Computed values

Formula	Theory	Remark	Result
Cu(100)/1L-WSe2 junction	r2SCAN+rVV10 with HSE06 band edges	this method failed a lab check: a barrier's change between two contacts, against spectra	electron barrier 0.717 eV; hole barrier 1.03 eV
P-31m Ta2N(0001) on Fm-3m Rb2S(111)	r2SCAN+rVV10 with HSE06 band edges	this method failed a lab check: a barrier's change between two metals on one substrate	electron barrier 0.226 eV; hole barrier 2.73 eV
Pt2Si(101) (I4/mmm) on top of La2Si2O7(001) (P2_1/c)	r2SCAN+rVV10 with HSE06 band edges	this method failed a lab check: a barrier's change between two metals on one substrate	electron barrier 3.37 eV; hole barrier 3.58 eV
Mo(100) (Im-3m) on top of HfGeO4(001) (I4_1/a)	r2SCAN+rVV10 with HSE06 band edges	this method failed a lab check: a barrier's change between two metals on one substrate	electron barrier 2.47 eV; hole barrier 3.77 eV
P4/mcc NbTe4(100) on Immm Na2PtO2(010)	r2SCAN+rVV10 with HSE06 band edges	this method failed a lab check: a barrier's change between two metals on one substrate	electron barrier 2.26 eV; hole barrier 0.927 eV
PtGe/Ge(110) interface	r2SCAN with HSE06 band edges	-	electron barrier 0.682 eV; hole barrier -0.0293 eV
P63/mmc Ti2AlC(0001) on Pn-3m SiC2N4(111)	r2SCAN+rVV10 with HSE06 band edges	this method failed a lab check: a barrier's change between two metals on one substrate	electron barrier 2.45 eV; hole barrier 3.11 eV
interface between Sb(0001) and KBr(110) (rock salt structure)	r2SCAN+rVV10 with HSE06 band edges	-	electron barrier 3.24 eV
monolayer antimonene on Al(111)	r2SCAN+rVV10 with HSE06 band edges	this method failed a lab check: a barrier's change between two contacts, against spectra	electron barrier 0.642 eV; hole barrier 0.827 eV
Bi(0001) (R-3m) on top of LaCuO2(01-12) (R-3m)	r2SCAN+rVV10 with HSE06 band edges	this method failed a lab check: a barrier's change between two metals on one substrate	electron barrier 1.96 eV; hole barrier 1.85 eV
Ca/GaSb(001) interface	r2SCAN with HSE06 band edges	this method failed a lab check: a barrier's change between two contacts on one III–V crystal; this method failed a lab check: a barrier's change between two nitrides or other such compounds on Si or Ge	electron barrier -0.211 eV; hole barrier 0.748 eV
Re(10-10) (P6_3/mmc) on top of DyCl3(010) (Cmcm)	r2SCAN+rVV10 with HSE06 band edges	this method failed a lab check: a barrier's change between two metals on one substrate; 4f levels left out	electron barrier 0.468 eV; hole barrier 4.32 eV
Au(111) (Fm-3m) on top of SrAu2O4(110) (I4_1/a)	r2SCAN+rVV10 with HSE06 band edges	this method failed a lab check: a barrier's change between two metals on one substrate	electron barrier 1.82 eV; hole barrier 1.31 eV
Ag(110) (Fm-3m) on top of BiInO3(100) (Pna2_1)	r2SCAN+rVV10 with HSE06 band edges	this method failed a lab check: a barrier's change between two metals on one substrate	electron barrier 1.44 eV; hole barrier 2.40 eV
Ir(100)/1L-SnS junction	r2SCAN+rVV10 with HSE06 band edges	the sheet didn't stay whole; this method failed a lab check: a barrier's change between two contacts, against spectra	electron barrier 0.819 eV; hole barrier 1.32 eV
YSi2(001) (I4_1/amd) on top of CaF2(110) (Fm-3m), coincidence cell 2	r2SCAN+rVV10 with HSE06 band edges	this method failed a lab check: a barrier's change between two metals on one substrate	electron barrier 3.76 eV; hole barrier 5.73 eV